Simulation summary

TASK run on BaMgAsH in P3m1, (11-20) surface, 9.0 Å film finished: calculated bandgap energy = 3.13 eV
DFT-LDA run on ZrRuCoGa in F-43m, (110) surface, 6.5 Å film finished: electron work function = 4.50 eV
SevenNet-l3i5 (machine-learned potential) run on Rh₂Pd₁₃ in P-1, No. 2 finished: B0 = 174 GPa
HSE06@PBE run on In₃GaSe₄ in Pm, No. 6, sheet, 2 ML (remark: doubtful) finished: ionization potential = 6.06 eV
HSE run on CdZn₃Se₂Te₂ in P3m1, No. 156, substitutional aluminum impurity at the cadmium site, 1-in-4 replacement (remark: doubtful: it includes the strain energy of another functional's geometry) finished: substitutional energy = 0.66 eV
r²SCAN run on khatyrkite (Al₂Cu) finished: lattice parameter along the a axis = 6.013 Å, lattice constant c = 4.777 Å; vs observed: a = 6.06 Å (C16)
HSE run on RaSr2S3 in P-3m1, (11-20) surface, 8.7 Å film finished: specific surface energy = 0.71 J/m²
r2SCAN+D3(BJ) run on K2PdS2 in Immm, (100) surface, 9.0 Å film finished: electron work function = 2.69 eV
N12 run on β-PbO₂, (100) slab, t_film = 5.0 Å finished: ionization potential = 7.73 eV
PBEsol+DMFT run on FeAlF₆ in P-31c, No. 163, neutral aluminum-on-iron antisite, 48-atom host supercell finished: maximum long-time d-shell magnetic moment in the paramagnetic phase = 4.815 Bohr magnetons, largest unscreened (instantaneous) d-shell local moment = 4.832 Bohr magnetons
GGA-PBEsol run on Cu₂In in Cmcm, No. 63, neutral vacant copper site, 36-atom host supercell finished: density of states N(E) averaged over approximately EF ± 0.4 eV = 0.285 states/eV per atom
r²SCAN run on Zr2Ga in P63/mmc, (10-10) surface, 16.7 Å film finished: electron work function = 3.69 eV
HSEsol run on La₃Y₅Bi₄As₂Te₂ in Cm, No. 8 (remark: doubtful: it includes the strain energy of another functional's geometry) finished: mixing enthalpy with respect to P2/m La₄Bi₂AsTe and P2/m Y₄Bi₂AsTe = 23.86 meV atom⁻¹
r²SCAN run on Ag4AlGa in Pmc21 finished: average volume per atom = 16.7 Å³ per atom
GGA-PBEsol run on Au₅Cu₄ in I4/mmm, No. 139, (001) slab, t_film = 7.3 Å finished: calculated bandgap energy = 0.00 eV
PET-OMat-S (machine-learned potential) run on ScPS₄, substitutional tin impurity at the scandium site in a sheet, 1-in-6 replacement finished: substitutional energy = 4.17 eV
DFT-LDA run on BaCuSe₂, (001) film, roughly 9 angstroms thick, using the ordered phase's crystallographic axes, outermost selenium atoms replaced by tellurium finished: density of states N(E) averaged over approximately EF ± 0.2 eV = 0.437 states/eV per atom
HISS run on Y₃Cu₂Al in P4/mmm, No. 123, neutral copper-on-aluminum antisite, 24-atom host supercell finished: density of states N(E) averaged over approximately EF ± 0.4 eV = 0.498 states/eV per atom
SCAN run on Li2O in Fm-3m, Si substituting for O, 1 in 16 (remark: doubtful: it includes the strain energy of another functional's geometry) finished: substitutional energy = 11.33 eV
r²SCAN run on V₃Ru₄Ni in I4/mmm, No. 139, (100) slab, t_film = 8.4 Å finished: density of states N(E) averaged over approximately EF ± 0.2 eV = 1.058 states/eV per atom
r²SCAN run on TaNi₄Ga in C2/m, No. 12, (010) slab, t_film = 3.9 Å finished: calculated bandgap energy = 0.00 eV
r2SCANh run on InYAl₂N₄ in P3m1, No. 156, +3% biaxial strain in the (0001) plane, indexed on the ordered cell finished: calculated widest gap in the density of states around EF = 2.360 eV, calculated highest occupied to lowest unoccupied eigenvalue gap = 2.360 eV
GGA-PBEsol run on Sc₄IrCu₂Al in R-3m, No. 166, substitutional zirconium impurity at the scandium site (next to 3 Al, 4 Cu, 1 Ir and 6 Sc), 1-in-16 replacement finished: density of states N(E) averaged over approximately EF ± 0.4 eV = 0.627 states/eV per atom
r²SCAN run on La₄Ge₂As in I-42d, No. 122, substitutional bismuth impurity at the arsenic site, 1-in-4 replacement finished: lattice parameter along the a axis = 9.408 Å, lattice constant c = 9.368 Å, average distance from the dopant site to its 8 nearest neighbors = 3.360 Å, atomic volume change ΔΩ/Ω0 = 1.855 %
GGA-PBEsol run on CaNi2Ga2 in P4/nmm finished: average volume per atom = 16.2 Å³ per atom
HSE06+D3(BJ) run on Ta₃WS₆Se₂ in Imm2, No. 44 finished: density of states N(E) averaged over approximately EF ± 0.4 eV = 0.392 states/eV per atom
r²SCAN run on Zr₂Ta₂WC₅ in C2/m, No. 12, substitutional oxygen impurity at the carbon site (next to 3 Ta and 3 Zr), 1-in-15 replacement finished: substitutional energy = -3.26 eV
GGA-PBEsol run on L12 VIr₃ finished: lattice parameter along the a axis = 3.794 Å; vs observed: a = 3.812 Å (L1_2)
rVV10 run on Nb2W2S7Te in P1, neutral S vacancy (site 1 of 7), 24-atom cell finished: density of states N(E) averaged over approximately EF ± 0.4 eV = 0.395 states/eV per atom
HISS+SOC run on Ta₂MoGe₂Si₄ in C2, No. 5 finished: density of states N(E) averaged over approximately EF ± 0.2 eV = 0.197 states/eV per atom
r²SCAN run on CsAcS₂ in R3m, No. 160 (remark: doubtful) finished: orientationally averaged effective hole mass (harmonic average) = 1.131 m_0
DFT-LDA run on MgCd₅S₂Se₄ in R3, No. 146, substitutional phosphorus impurity at the selenium site (next to 3 Cd and 1 Mg), 1-in-8 replacement (remark: doubtful: the moment doesn't fit the electron count, so bands are partly filled on this k-mesh) finished: total spin magnetic moment of the cell = 0.776 Bohr magnetons, highest spin magnetic moment among all atomic sites = 0.364 Bohr magnetons